## orthorhombic TaTl3Se2S2 (Fmm2, no. 42)
r2SCAN+rVV10, averaged at 300 K results
mean hole effective mass m_h*: 0.65 m₀

## cubic thallium tantalum selenide (I-43m, no. 217)
r2SCAN, averaged at 300 K, over all directions results
mean hole effective mass m_h*: 0.95 m₀

## half-Heusler BiNiSc
r2SCAN+rVV10, without spin-orbit coupling, averaged at 300 K, over all directions results
mean hole effective mass m_h*: 0.38 m₀

## rhombohedral Cr2InKO8 (R-3, no. 148)
r2SCAN+rVV10, averaged at 300 K results
mean hole effective mass m_h*: 6.79 m₀